| compound | symmetry | case | method | remark | result |
|---|---|---|---|---|---|
| trigonal ordered Si₀.₅Ge₀.₅ | P3m1 | (112̄0)-plane biaxial strain: +3% | GFN1-xTB (tight binding) | - | strain-induced change in total energy 18.44 meV per atom; mean in-plane stress σ_∥ (positive = tensile) 4.037 GPa |
| cubic NbPtSi | F4̄3m | - | DFT-PBEsol | - | formation energy per atom -0.41 eV/atom |
| MgCo4O8 | R3m | - | DFT (r2SCAN) | - | largest local magnetic moment (spin contribution) 2.843 μB |
| rhombohedral ordered PbGe₀.₇₅Sn₀.₂₅ | R3m | - | PET-MAD-S 1.6 (machine-learned potential) | without LO-TO splitting | highest optical phonon frequency at Γ 206 cm⁻¹ |
| cubic ordered Mg₂Ge₀.₅Si₀.₅O₄ | F4̄3m | lattice fixed to that of Mg₄SnSiO₈ | DFT-PBEsol | - | modulus of rigidity (Hill average) 92.61 GPa; aggregate Young's modulus Y (VRH) 224.0 GPa; C11 224.8 GPa; C12 80.11 GPa; C44 109.2 GPa |
| rhombohedral Sb₂PI | R3̄m | at p = 4.5 GPa | DFT-PBE | - | electronic DOS in a window of about ±0.2 eV centered on the Fermi energy 0.535 states/eV per atom; mean magnitude of the group velocity on the Fermi surface 8.165 10⁵ m/s |
| GeTiO4 | Cmmm | - | DFT-PBE | - | formation energy per atom -2.32 eV/atom |
| Ga2AlAs3 | Imm2 | +2% biaxial strain in the (001) plane, other dimensions held | DFT-PBEsol | - | lowest optical phonon frequency at Γ (imaginary shown as negative) 76.37 cm⁻¹ |
| tetragonal SnSrTi₂O₆ | P4/mmm | - | SevenNet-0+D3(BJ) (machine-learned potential) | - | formation energy per atom -2.79 eV/atom |
| trigonal TaWMoS₆ | P3m1 | (0001)-plane biaxial strain: -1.5% | r2SCAN+D3(BJ) | - | electronic DOS in a window of about ±0.2 eV centered on the Fermi energy 0.250 states/eV per atom; strain-induced change in total energy 7.746 meV per atom; mean in-plane stress σ_∥ (positive = tensile) -4.649 GPa |
| trigonal ordered GaSe₀.₂₅S₀.₇₅ | P3m1 | (0001)-plane biaxial strain: +1.5%, cell clamped out of plane | PET-OMat-S+D3(BJ) (machine-learned potential) | without LO-TO splitting | highest optical phonon frequency at Γ 336 cm⁻¹ |
| monoclinic GeSiN₂O | Cc | +2% [010] uniaxial strain | DFT-PBEsol | - | static k value 6.8 |
| hexagonal MoN | P6₃/mmc | +1.6% [0001] uniaxial strain | DFT (r2SCAN) | - | electronic DOS in a window of about ±0.2 eV centered on the Fermi energy 0.351 states/eV per atom |
| HfCrN2 | P-3m1 | - | DFT-PBE | - | crystal density 10.03 g/cm³; mean nearest-neighbour distance 2.176 angstrom; lattice parameter a 3.054 angstrom; c-axis length 5.300 angstrom; average distance from the Cr site to its 6 nearest neighbors 2.145 angstrom |
| bcc Au | - | - | DFT-PBE | - | mean magnitude of the group velocity on the Fermi surface 13.67 10⁵ m/s; C11 128.7 GPa; C12 138.3 GPa; C44 54.72 GPa |
| orthorhombic Nb₃Mo₃Al₂ | Pmm2 | +1.6% [100] uniaxial strain | revPBE | - | electronic DOS in a window of about ±0.2 eV centered on the Fermi energy 0.946 states/eV per atom |